the gas-phase dissociative electron attachment e⁻ + nPrSH → CH3CH2CH2S + H⁻, parent molecule: 1-propanethiol by r2SCAN-D4//ωB97X-D3(BJ) (remark: not checked against measurements) => thermochemical reaction threshold ΔE(0 K) 2.87 eV
yttrium-doped Ga$_{0.75}$Sc$_{0.25}$N, rocksalt phase, doping level 4.17% of cation sites, zero stress, one Ga$_{34}$Sc$_{12}$Y$_{2}$N$_{48}$ special quasirandom structure (SQS) by r2SCAN+rVV10 => V per cation 20.21 Å3
uncovered (111) face of copper, Si atom (in C3H9Si; bonded to 3 C, and to 2 Cu of the surface) of the adsorbed product of the step SiMe3(NMe2) → SiMe3* + NMe2*, areal coverage of 1.14 per square nanometer by r2SCAN on r2SCAN+rVV10 geometries (remark: the product may have lower forms) => Q$_{Bader}$ of Si (ground state) 2.04 e, Bader charge on Si in the core-hole state, including the charge of the hole 1.15 e, adsorbate Bader electron gain in the core-hole state (overstates charge transfer) 0.89
a-HfO$_{2}$ (6.7 OH/nm²), Cl atom (in Cl3Hf; bonded to Hf; one of 2 alike) of the adsorbed product of the step O-H* + HfCl4 → O-HfCl3* + HCl, areal coverage of 0.84 per square nanometer by PBEsol ΔSCF on r2SCAN+rVV10 geometries (remark: its lab check passed, but had no case like this; one small patch, and a learned potential made the glass; the product may have lower forms) => E$_{B}$(Cl 2p3/2) (adsorbate-free surface E$_{vac}$ = 0, calibrated to one experimental line) 203.14 eV
β-gallia (C2/m), defect pair of a Si substitutional on Ga and an O self-interstitial, charge 0, spin 1/2, on the Ga site with 4 O at a mean 1.84 Å, about C1 symmetry, nucleus: O with 3 Ga at 1.81 to 1.94 Å, 4.43 Å from the atom with the most spin by HSE06 (remark: this charge is never the stable one) => principal component of A(¹⁷O) with the smallest absolute value -8.21 MHz, ¹⁷O A-tensor eigenvalue of intermediate magnitude -8.29 MHz, oxygen-17 hyperfine interaction tensor eigenvalue farthest from zero -17.3 MHz, core spin-polarisation contribution to A$_{iso}$(¹⁷O) 2.23 MHz
β-Si$_{3}$N$_{4}$(0001) surface terminated with 6.0 Si-H and 6.0 NH groups per nm², reaction Si-H* + HfCl4 → Si-Cl* + HfHCl3, cell footprint 1.50 nm² by rev-vdW-DF2//r2SCAN+rVV10 (remark: r2SCAN+rVV10 missed its lab check on barriers) => ΔE‡ (from the adsorbed state) 1.56 eV, transition-state energy relative to the separated reactants 0.99 eV
an O vacancy near the interface of amorphous Al2O3 on amorphous InGaZn4O7, 2.2 Å into the amorphous InGaZn4O7 from interface 1, at a site bonded to 4 Zn by r2SCAN (remark: one site in one model; shallow levels aren't counted; a lower structure may be missing) => thermodynamically stable charge state with E$_{F}$ at the valence band maximum of amorphous InGaZn$_{4}$O$_{7}$ 2 e, defect charge state with the Fermi level at the conduction band edge of amorphous InGaZn$_{4}$O$_{7}$ 0.00 e
O dangling bond (backed by one Si) with added OH near the interface of SiO2 on Si(001), within non-crystalline SiO$_{2}$, 4.0 Å from interface no. 1 by HISS (remark: one site in one model; shallow levels aren't counted; a lower structure may be missing) => charge state of lowest formation energy over the whole Si band gap 0.00 e
the reaction Ti(HN(CH3)2)(N(CH3)2)N* → Ti(N(CH3)2)N* + HN(CH3)2* on N/Ti-terminated TiN(100) by harmonic transition-state theory on r2SCAN+rVV10//rev-vdW-DF2 (remark: the same calculation in rev-vdW-DF2 missed its lab check on barriers) => log10 k$_{f}$(200 °C) in s⁻¹ 1.7, log10 k$_{f}$(300 °C) in s⁻¹ 3.7, log10 k$_{f}$(400 °C) in s⁻¹ 5.0, log10 of the reverse rate constant in s⁻¹ at 300 °C, per site at unit coverages 8.0
the reaction SiCl3N(C(CH3)(NCH3))(CH3)* → Me-amd* + SiCl3* on Si-terminated CoSi2(111), Me-amd: N,N'-dimethylacetamidinate by r2SCAN+rVV10//rev-vdW-DF2 (remark: the same calculation in rev-vdW-DF2 missed its lab check; a lower, chelated state may have been missed; only an estimate, as no saddle converged) => barrier height from the adsorbed reactant to the transition state 0.98 eV
gaseous BH3(NMe3), name: trihydrido(trimethylamine)boron by ωB97M-V without VV10//ωB97X-D3(BJ) (remark: not checked against measurements) => mean electronic polarisability at zero frequency 9.87 Å3
6-layer MoSe$_{2}$ with AbA BcB AbA BcB AbA BcB stacking, anion positions in capital letters, lowest atomic plane first by optB86b-vdW (remark: not checked against measurements) => valence-band maximum (VBM) vs. vacuum above the slab -5.204 eV, E$_{CBM}$ − E$_{vac}$ (top side) -4.289 eV
titanium disilicide (Fddd), Nb substitutional on Ti, element-rich limits at μ$_{i}$ = μ$_{i}$(pure element) or where a vacancy formation energy reaches zero, other compounds neglected by PBEsol on r2SCAN geometries (remark: not checked against measurements) => solution energy of Nb under Ti-rich conditions, relative to bulk Nb -0.03 eV, solution energy of Nb under Si-rich conditions, relative to bulk Nb -2.04 eV
otherwise H-covered Si(110), band of the umbrella of SiH3 bonded to Si (one mode per cell) at the reacting site after the step SiH3Cl(g) → SiH3* + Cl* (at two bonded surface atoms (bare Si and bare Si)), 1.3 nm² cell by PBEsol (remark: not checked against measurements; the product may have lower forms) => IR intensity per cell from the dynamic dipole normal to the surface 74 km/mol
the reaction SiI3OC(CH3)(CHC(CH3)(O))* → acac* + SiI3* on Si-terminated PtSi(011) (axes b < a < c), acac: acetylacetonate by harmonic transition-state theory on r2SCAN+rVV10//rev-vdW-DF2 (remark: the same calculation in rev-vdW-DF2 missed its lab check on barriers; a lower, chelated state may have been missed; only an estimate, as no saddle converged) => log10 k$_{f}$(200 °C) in s⁻¹ 0.9, log10 k$_{f}$(300 °C) in s⁻¹ 3.2, log10 k$_{f}$(400 °C) in s⁻¹ 4.9
InGaZnO4 (P2/m), vacancy of Ga next to interstitial H, with its cations ordered, net spin 1 μB at charge +1 and 0 μB at charge 0 by r2SCAN (remark: one charge is never the lowest (negative U); the spin is unsure; such values missed their lab check) => effective phonon energy ħΩ in charge state +1, along the +1/0 configuration coordinate 22 meV, ΔE$_{rel}$ at q = 0, initial geometry q = +1 1.16 eV, Huang–Rhys factor in charge state 0, starting from the geometry of charge state +1 39, effective phonon energy ħΩ in charge state 0, along the +1/0 configuration coordinate 26 meV